Simulation summary

With rev-vdW-DF2, we obtain for H2O on the (321) surface of molybdenum precovered with 2.7 CH2CHCH2 species per nm² (lateral cell area: 1.11 nm²) (remark: the layer rearranges into a higher form than its reference, and a lower one may exist) a shortest bond from adsorbate O to surface Mo of 2.31 Å and a longest O-H bond length within the adsorbate of 1.00 Å. With r²SCAN+rVV10+SOC, we obtain for Zn on Sn's site beside a vacancy of S in free-standing monolayer 1T-SnS2 (remark: one charge is never the lowest in HSE06 (negative U); such values missed their lab check) a transition level above valence band (+1/0) of 0.14 eV, a transition level below conduction band (+1/0) of 1.81 eV and a transition level relative to the vacuum level (+1/0) of -6.97 eV. Calculations on a Ga atom (bonded to 5 O; 2.70 Å from the defect) at interstitial H (charge +1; as a hydroxyl; nearest metals Ga at 2.4 Å, Ga at 2.4 Å, Ga at 2.5 Å, Ga at 2.5 Å and Ga at 2.6 Å) in amorphous Ga2O3 with r2SCAN meta-GGA (remark: such values missed their lab check; a learned potential made the glass) yield a quadrupole coupling C_Q of ⁷¹Ga of -6.8 MHz and a field-gradient asymmetry η of 0.89. Calculations on Ni2Si(100) (δ phase, Ni termination) with H on one top-plane Ni site (b shortest, a intermediate, c longest axis, H at the side of the vacancy, vacancy formation counted) with BEEF-vdW on rescaled rev-vdW-DF2 geometries (remark: the same calculation in rev-vdW-DF2 missed its lab check on pure metals) yield a segregation energy (from the like site 4.4 Å deep, negative if this site is favored) of -1.54 eV. Calculations on Si/Ti-terminated Ti5Si3(0001) with adsorbed SiCl3N(CH3)2 with optB88-vdW//rev-vdW-DF2 (remark: the same calculation in rev-vdW-DF2 missed its lab check on binding energies; the program warned about an electronic state; some starts fell apart, so it may be short-lived) yield a harmonic free energy of adsorption at 10 Pa (200 °C) of 0.31 eV, a harmonic free energy of adsorption at 10 Pa (300 °C) of 0.61 eV and a harmonic free energy of adsorption at 10 Pa (400 °C) of 0.90 eV. With PBEsol on HSE06 geometries, we obtain for Cr on Si's site in Si2N2O (Cmc21) (charge -2, spin 2, about C1 symmetry, nucleus: Si with 1 O at 1.65 Å and 3 N at 1.65 to 1.76 Å, 3.03 Å from the atom with the most spin) a net spin on the atom (in its Voronoi cell) of 0.019 electrons. With r²SCAN+rVV10, we obtain for the band of the bend of OH bonded to three La (mixed with the bend of OH bonded to Hf and two La; the 3rd highest in wavenumber of 3 such; 6 modes per cell) at the reacting site after the step O-H* + HfCl4 → O-HfCl3* + HCl on (0001)-oriented hexagonal La2O3 with a hydroxylated surface (OH coverage: 10.0 nm⁻²) (A_cell = 1.2 nm²) (remark: not checked against measurements; one of several forms of this termination; the product may have lower forms; less sure, as it couples to atoms that were held) an infrared intensity (per cell, field normal to the surface) of 7.0 km/mol. Calculations on an O atom (neighbours Ga at 1.86 Å (which has 5 O), Ga at 1.93 Å (5 O), In at 2.44 Å (6 O); 2.87 Å from the defect) at an O vacancy (charge +2; the missing O was bonded to 1 In and 2 Ga; nearest metals Ga at 2.1 Å, Ga at 2.4 Å, Ga at 2.8 Å, In at 3.2 Å and Ga at 3.4 Å) in non-crystalline In-Ga oxide of metal composition In:Ga = 1:2 with r²SCAN with a full core hole (remark: such values missed their lab check; a learned potential made the glass; includes a lasting rearrangement of the glass) yield a shift of the onset of the O K-edge absorption (relative to the same atom without the defect) of -0.66 eV and a shift of the centroid of the O K-edge absorption (relative to the same atom without the defect) of -0.15 eV. With r2SCAN meta-GGA, we obtain for a Si–Al defect pair (Si_{Hf}–Al_{Si}) in hafnon (hafnium silicate) (net charge -1 e) (remark: such values missed their lab check; the frozen core may make Si's shifts 10 to 20% too large) an initial-state Si 2p binding-energy shift from the perfect crystal (one atom 1.7 Å from the defect's centre) of 2.07 eV, an initial-state Si 2p binding-energy shift from the perfect crystal (one atom 3.1 Å from the defect's centre) of -0.88 eV and an initial-state Si 2p binding-energy shift from the perfect crystal (one atom 3.9 Å from the defect's centre) of 0.16 eV. Calculations on the reaction Ir(EtCp)(cod)* → Ir(cyclo[C(CHCH3)CHCHCHCH])(cod)* + H* on Ir(211) precovered with 7.7 CO per nm² (1.82 nm² cell, cod: 1,5-cyclooctadiene) with r²SCAN+rVV10//rev-vdW-DF2 (remark: the same calculation in rev-vdW-DF2 missed its lab check on clean surfaces' barriers; the clean surface was searched harder than the layer; it binds differently on the clean surface) yield an energy of the transition state less that on the clean surface, both relative to the gas of 2.66 eV. With rev-vdW-DF2//r²SCAN+rVV10, we obtain for the reaction AsH3(g) + CH3* → AsH2* + CH4(g) (exchange with a surface group; the molecule's H atom bonds to the surface group's C atom, and the rest of the molecule stays on the surface) at a surface In atom on otherwise clean InSb(110) (a neighbouring Sb bears H, 1.80 nm² cell) (remark: not checked against measurements) an activation barrier (from the adsorbed state) of 0.95 eV, a transition-state energy (relative to the separated reactants) of 0.50 eV and a reverse barrier (from the adsorbed products) of 1.61 eV. Calculations on the product complex of the gas-phase protolysis Ni(CH2CHCH2)Cp + (CH3)3CNH2 → Ni((CH3)3CNH)Cp + CH3CHCH2 (multiplicity: singlet) with ωB97X-D3(BJ) yield a Ni-C distance (bond that the reaction breaks) of 2.04 Å, a Ni-C Mayer bond order (bond that the reaction breaks) of 1.18, a H-N distance (bond that the reaction breaks) of 4.34 Å, a H-N Mayer bond order (bond that the reaction breaks) of 0.00, a Ni-N distance (bond that the reaction forms) of 1.88 Å and a Ni-N Mayer bond order (bond that the reaction forms) of 0.86. With rev-vdW-DF2, we obtain for SiCl3 adsorbed on Si-terminated Mo3Si(110) precovered with 11.8 O per nm² (1.35 nm² cell) (remark: this method missed its lab check on clean surfaces; the surface itself rearranges; the layer has a lower arrangement that the search missed) a formation energy (against HCl(g), SiH4(g) and H2(g)) of -3.05 eV. With r²SCAN+rVV10, we obtain for Si(OEt)4 adsorbed on bare GaAs(110) (molecularly adsorbed at 0.74 per nm²) a deformation energy of the surface of 0.32 eV, a deformation energy of the adsorbate of 0.38 eV, an interaction energy of the deformed adsorbate and surface of -2.01 eV and a nonlocal dispersion term of the adsorption energy of -0.70 eV. With rev-vdW-DF2//r²SCAN+rVV10, we obtain for the removal of one surface atom as SiF(g) on Si(100)-(2×1), with one Br on each dimer atom, after replacing 6.8 Br per nm² by F (1.18 nm² cell) (remark: not checked against measurements; an upper bound) a removal energy (at the easiest site found, with any ligands taken from the surface) of 5.54 eV. With PBEsol on HSE06 geometries, we obtain for a F–F defect pair (F_{O}–F_{O}) in cubic yttria (No. 206) (charge -1, spin 1/2, about C1 symmetry, nucleus: O with 4 Y at 2.22 to 2.29 Å, 4.06 Å from the atom with the most spin) an isotropic ¹⁷O hyperfine coupling a of -9.60 MHz, an axial ¹⁷O hyperfine coupling b (A∥ = a + 2b) of -2.70 MHz, a quadrupole coupling eQVzz/h of ¹⁷O of -0.82 MHz and a net spin on the atom (in its Voronoi cell) of 0.054 electrons. With HSE06 hybrid DFT, we obtain for Ir on the In site in bixbyite indium(III) oxide (at the In site with 6 O neighbors (average distance 2.18 Å), spin moment 3 μB in the +3 charge state and 2 μB in the +2 charge state) (remark: such values missed their lab check) an emission width at 0 K (electron capture at charge +3) of 0.40 eV. With r2SCAN meta-GGA, we obtain for a Ga–B defect pair (Ga_{Si}–B_{Si}) in 4H-silicon carbide (4H polytype, charge -1, C1 symmetry, atom: the defect's B, with 4 C as neighbours) a single-atom (Einstein) wavenumber (stiffest axis, with all other atoms held) of 648 cm-1, a single-atom (Einstein) wavenumber (middle axis, with all other atoms held) of 606 cm-1 and a single-atom (Einstein) wavenumber (softest axis, with all other atoms held) of 474 cm-1. With r²SCAN on r²SCAN+rVV10 geometries, we obtain for the reaction In-O + HBr → In-Br + H-O of one molecule with one In-O bond in amorphous InGaZnO4 (mean over 3 typical bonds) (remark: the same calculation in r2SCAN+rVV10 missed its lab check on reaction energies; a learned potential made the glass; the search is unsure in glasses with a metal; at some sites the attacked bond doesn't fully break) a reaction energy (from the free gas and the empty glass, negative if favourable) of 2.03 eV. Calculations on an O atom (bonded to 3 Ga; 2.46 Å from the defect) at an O vacancy holding one H (charge -1; as H on metal; the missing O was bonded to 1 In and 3 Ga; nearest metals Ga at 1.8 Å, Ga at 2.0 Å, In at 2.5 Å, Ga at 2.5 Å and Ga at 3.1 Å) in amorphous InGaZnO_x (In/Ga/Zn molar ratio 1/4/1) with HSE06 on r²SCAN geometries (remark: such values missed their lab check; a learned potential made the glass; metals trap two of the electrons, and in HSE06 such forms are almost never as stable as charge +1) yield a quadrupole coupling C_Q of ¹⁷O of 4.91 MHz. With CCSD(T)//ωB97X-D3(BJ), we obtain for gas-phase dissociative attachment (e + Zr(GeH3)Cl3 → GeH3⁻ + ZrCl3) (remark: not checked against measurements) a thermochemical threshold energy at 0 K of 0.76 eV. Calculations on Rh on the Si site in iridium monosilicide (No. 62) with PBEsol on r²SCAN geometries (remark: not checked against measurements) yield a solution energy (against bulk Rh and bulk Si) of 3.26 eV. Calculations on an O atom (neighbours Zn at 1.89 Å (which has 4 O), Zn at 1.90 Å (4 O), Zn at 1.91 Å (4 O)) in non-crystalline Ga-Zn oxide of metal composition Ga:Zn = 1:1 (quenched, defect-free, sample ID 3, 1 eV broadening applied, energy calibrant: measured ZnO peak) with r²SCAN with half a core hole (remark: such values missed their lab check; a learned potential made the glass) yield an onset of the O K-edge absorption (where the cross-section reaches 0.25 Mb) of 531.91 eV, a centroid of the O K-edge absorption (over 528 to 548 eV) of 538.77 eV, a peak energy of the O K-edge absorption (1st of 3 peaks) of 536.2 eV, a peak energy of the O K-edge absorption (2nd of 3 peaks) of 540.1 eV and a peak energy of the O K-edge absorption (3rd of 3 peaks) of 545.7 eV. Calculations on an In atom (bonded to 5 O; 3.15 Å from the defect) at an O vacancy with one H 3.7 Å away (charge -1; as H on metal; the missing O was bonded to 3 In; the metals nearest to the vacant site are In at 1.9 Å, In at 2.0 Å, In at 2.4 Å, In at 2.7 Å and Zn at 4.0 Å) in non-crystalline In-Zn oxide of metal composition In:Zn = 5:1 with HSE06 on r²SCAN geometries (remark: such values missed their lab check, which had only other elements; a learned potential made the glass; the structure isn't a minimum in HSE06; it may ionize in a larger cell; metals trap two of the electrons, and in HSE06 such forms are almost never as stable as charge +1) yield a quadrupole coupling C_Q of ¹¹⁵In of 334 MHz. Calculations on an O atom (bonded to 1 In and 2 Zn at 1.94 to 2.06 Å) in non-crystalline In-Zn oxide of metal composition In:Zn = 1:5 (quenched sample no. 6, free of defects) with r2SCAN meta-GGA (remark: such values missed their lab check; a learned potential made the glass) yield a quadrupole coupling C_Q of ¹⁷O of 2.59 MHz and a field-gradient asymmetry η of 0.22. With HSE06 hybrid DFT, we obtain for Pb on the Zn site in zinc selenide (most stable geometry for each charge state) (remark: not checked against measurements) a change in formation energy at a hydrostatic volume change of -1.5% (charge +2, Fermi level at the valence band top) of 146 meV, a change in formation energy at a hydrostatic volume change of +1.5% (charge +2, Fermi level at the valence band top) of -142 meV, a change in formation energy at -2% biaxial strain in the (001) plane (charge +2, Fermi level at the valence band top) of 279 meV, a change in formation energy at +2% biaxial strain in the (001) plane (charge +2, Fermi level at the valence band top) of 29 meV, a change in formation energy at -1% strain under uniaxial stress along [110] (charge +2, Fermi level at the valence band top) of 130 meV and a change in formation energy at +1% strain under uniaxial stress along [110] (charge +2, Fermi level at the valence band top) of 10 meV. With PBEsol on HSE06 geometries, we obtain for Ca on Zr's site next to F on O's site in monoclinic ZrO2 (P21/c) (charge 0, spin 1/2, on the O site with 3 Zr at a mean 2.09 Å, about C1 symmetry, nucleus: Zr with 7 O at 2.05 to 2.30 Å, 4.03 Å from the atom with the most spin) (remark: this charge is never the stable one; the isotropic part lacks core polarization) an axial ⁹¹Zr hyperfine coupling b (A∥ = a + 2b) of -4.77 MHz. With r2SCAN meta-GGA, we obtain for a Ti–Si defect pair (Ti_{Hf}–Si_{Hf}) in hafnia (No. 29) (most stable geometry for each charge state) (remark: the spin is unsure; its two charges lie on unlike sites or axes; not checked against measurements) a transition level above valence band (-1/-2) of 4.27 eV, a pressure coefficient of the transition level's height above the valence band (-1/-2) of 50 meV/GPa and a pressure coefficient of the transition level's depth below the conduction band (-1/-2) of -39 meV/GPa. Calculations on a C atom (bonded to H, 2 C and Ru; one of 5 alike) of intact adsorbed (benzene)(1,3-cyclohexadiene)ruthenium on Ru(0001), with a quarter layer of O in hcp hollows (2×2) (coverage 0.99 per nm²) with r²SCAN ΔSCF on r²SCAN+rVV10 geometries (remark: its lab check passed, but had no case like this; partly dissociated, with a bond stretched by over 18%; at best metastable, as a reacted form is lower) yield a core-level C 1s binding energy (from the Fermi level, calibrated to one measured line) of 284.31 eV. Calculations on the reaction Al(N(CH3)2)(iPr-amd)* → Al(iPr-amd)* + N(CH3)2* on Al-terminated NiAl(100) (iPr-amd: N,N'-diisopropylacetamidinate) with optB88-vdW//rev-vdW-DF2 (remark: this method puts whole depositions too far uphill) yield a reaction energy (each species adsorbed separately) of -0.24 eV. With HISS, we obtain for oxygen vacancy in amorphous SnO2 (mean over sites, EF = E_CBM, vs. ½O2) (remark: a learned potential made the glass; not checked against measurements; some of its traps are shallow in r2SCAN, and may ionise in a larger cell; at some sites another trap is over 1 eV lower) a formation energy (charge 0) of 3.57 eV. With r²SCAN + T-matrix and Boltzmann transport, we obtain for an interstitial Zn atom in indium arsenide (1×10²⁰ cm⁻³ of defects in the +2 charge state, neglecting phonon-carrier scattering) (remark: this method missed its lab check on dopants that give free carriers; the defect's scattering is probably a little low; the host's gap nearly or wholly closes in this functional) a lattice thermal conductivity at 300 K (with only the defect's force-constant change, as if it had no mass) of 16.1 W/(m K).